Calculated properties

gas-phase dissociation InCl2(dmae)⁺ (rearranged) → InCl2 + dmae⁺ (rearranged), dmae: 2-dimethylaminoethoxo by ωB97M-V//ωB97X-D3(BJ) (remark: not checked against measurements) → D(0 K) 0.10 eV
monoclinic HfO2 (P21/c), La on Hf's site next to Nb on Hf's site, charge -1, spin 1/2, about C1 symmetry, nucleus: Hf with 7 O at 2.04 to 2.25 Å, 3.51 Å from the atom with the most spin by hybrid DFT (HSE06) (remark: hardly checked against measurements for such a metal; the isotropic part lacks core polarization) → ¹⁷⁷Hf Fermi contact hyperfine interaction 6.34 MHz, ¹⁷⁷Hf anisotropic hyperfine parameter b (A∥ = a + 2b) 0.26 MHz
the aqueous oxidation of the Ge-Sn bond of GeF3-SnH3 (a cluster model of GeSn) by HO2⁻, 3 further explicit waters, etchant at 1 mol/L, an alternative to the lowest path found, multistep oxidation by ωB97M-V/C-PCM//B3LYP-D4 (remark: this method missed its lab check; rough, as a constrained structure stands in for a saddle; probably too high, as this functional overestimates saddles with a long O-O bond) → Δ‡G at 25 °C (greatest increase from the reactants or any preceding local minimum) 79.1 kJ mol⁻¹
Si atom adsorbed on the Si-terminated (001) surface of MoSi2 (space group C11b), unreconstructed, termination with the lowest surface energy by DFT (PBEsol) (remark: not checked against measurements; this ideal face wouldn't be stable in equilibrium; may not be converged with the cell's size) → effective formation energy with chemical potentials set by the stoichiometric bulk crystal at 300 °C -0.42 eV
alpha-Al2O3 (R-3c), Mg on Al's site next to interstitial Cu, charge -1, spin 1/2, about C3 symmetry, nucleus: Cu with 2 Al at 2.12 to 2.35 Å and 6 O at 2.14 to 2.18 Å, part of the defect, 2.12 Å from the atom with the most spin by r²SCAN on HSE06 geometries (remark: not checked against measurements; this charge is never the stable one) → ⁶³Cu NQCC (eQV_zz/h) -7.87 MHz
Si–N bond-breaking reaction between OH⁻ and a cluster mimicking silicon nitride (SiF3-N(SiH3)2) under aqueous conditions, etchant 1 mol dm⁻³, 1 additional explicit solvent water, associative mechanism by DLPNO-CCSD(T)/CBS//B3LYP-D4 plus ωB97M-V/SMD solvation (remark: this method missed its lab check; with so few waters the barrier may be far off; ωB97M-V's Si-N barriers are far below those from measured etch rates) → Δ‡G at 25 °C (greatest increase from the reactants or any preceding local minimum) 97.2 kJ mol⁻¹, lg(k/s⁻¹) per bond from Eyring theory at 25 °C and c(etchant) = 1 mol/L -4.2
aqueous H2O2 + HF oxidation of the Si–H bond of Si(OH)–H on the edge of a Si₁₀ cage (H-capped cluster model of Si(100)), stepwise oxidation mechanism, with 3 additional explicit waters, etchant as a preformed complex at 1 M by LC-ωPBE-D3(BJ)/SMD//B3LYP-D4 (remark: this method missed its lab check; the change with temperature is unreliable) → per-bond log10 TST rate (rate in s⁻¹) for 1 M preassociated etchant at T = 80 °C -5.8
amorphous oxide with a metal composition of In:Ga:Zn = 1:2:1, O atom (bonded to 2 Ga and 1 Zn; 3.31 Å from the defect) at an O vacancy (charge 0; the missing O was bonded to 1 In and 2 Ga; nearest metals Ga at 1.4 Å, Ga at 1.5 Å, In at 3.3 Å, In at 3.4 Å and Ga at 3.5 Å) by DFT (r2SCAN) (remark: not checked against measurements; a learned potential made the glass; includes a lasting rearrangement of the glass; with the core hole its sign may differ) → initial-state contribution to the O 1s binding energy shift from the average over O atoms in the defect-free film 0.11 eV, initial-state O 1s core-level shift (CLS) from the same atom's binding energy in the pristine structure 0.03 eV
GB diffusion of Ge in bcc Mo (along the Σ5(310)[001] STGB) by RPBE (remark: the same calculation in r2SCAN missed its lab check) → activation enthalpy of diffusion in the [001] direction, including any defect formation enthalpy 2.14 eV, activation enthalpy of diffusion in the [1-30] direction, including any defect formation enthalpy 2.14 eV, activation energy difference relative to bulk diffusion, along the easiest direction -1.62 eV, difference between grain-boundary and bulk activation energies plus segregation energy (lowest-barrier direction) -2.18 eV
amorphous Ga-Zn-O with Ga:Zn = 1:1, H on metal at interstitial H (charge -1) by DFT (r2SCAN) (remark: such values missed their lab check, which had only other elements; a learned potential made the glass; some sites aren't minima in HSE06; some sites include a lasting rearrangement of the glass; most sites probably have a lower form) → average of abs(C_Q) for hydrogen-2 over the 19 sites where it is bound to 2 Zn 0.059 MHz
the aqueous cleavage of the Si-Ge bond of Si(GeH3)3-GeH3 (a cluster model of SiGe) by water (helped by NH3), 3 further explicit waters, etchant at 1 mol/L, associative path by ωB97M-V/SMD//B3LYP-D4 (remark: this method missed its lab check; ωB97M-V's barriers for Ge and SiGe are far above those from measured etch rates) → Δ‡G at 25 °C (greatest increase from the reactants or any preceding local minimum) 90.7 kJ mol⁻¹, lg(k/s⁻¹) per bond from Eyring theory at 25 °C and c(etchant) = 1 mol/L -3.1, log k2 (Eyring, per bond, k2 in M⁻¹ s⁻¹, 25 °C, infinite dilution) -3.1
a 4-atom Au cluster on bare NiAl(110), unreacted with the surface by r²SCAN+rVV10 (remark: this method missed its lab check; a larger cell may hold a lower, longer shape) → energy of the heaped or upright form relative to the flat-lying form 0.43 eV
ZrSiO4 (I41/amd), La on Zr's site next to Y on Zr's site, charge 0, spin 1, about C1 symmetry by PBEsol on HSE06 geometries (remark: the defect's images may have set the spin's place) → total spin population on the La atoms 0.02 electrons, total spin population on the O atoms 2.02 electrons, total spin population on the Si atoms -0.02 electrons, total spin population on the Y atoms 0.00 electrons, total spin population on the Zr atoms -0.02 electrons
ordered Mg0.125Zn0.875Se (F-43m, No. 216), palladium in an interstitial position (Pd_i), alloy with ordered site occupancies, growth conditions best suited to forming the defect, μ_Pd − μ_Pd(elemental) = -0.17 eV by r²SCAN with HSE06 band edges (remark: a lower state may be missing; not checked against measurements) → defect formation energy of the +2 charge state for EF at the valence band edge 0.70 eV, defect formation energy of the +1 charge state for EF at the valence band edge 0.87 eV, defect formation energy of the 0 charge state for EF at the valence band edge 1.64 eV, ΔHf (EF = E_VBM + Eg/2) 1.64 eV
amorphous In-Zn-O with In:Zn = 1:2, O atom (bonded to 3 In and 1 Zn; 3.16 Å from the defect) at an O vacancy (charge +2; the missing O was bonded to 2 In and 2 Zn; nearest metals Zn at 2.1 Å, Zn at 2.3 Å, In at 2.4 Å, In at 2.4 Å and Zn at 2.8 Å) by LAK on r²SCAN geometries (remark: such values missed their lab check; a learned potential made the glass; includes a lasting rearrangement of the glass) → NQCC C_Q for ¹⁷O -2.97 MHz
bulk AlP (F-43m) in which C substitutes for 6.25% of the P (N_C = 1.5×10²¹ cm⁻³), periodic neutral impurities, r2SCAN lattice of the undoped host, spin-orbit coupling neglected by LAK on r²SCAN geometries (remark: not checked against measurements) → Ω_cell × rms hole–dopant matrix element Mkk′ for k and k′ 0.81 Å⁻¹ apart at 0.16 eV from the band edge 22 eV Å³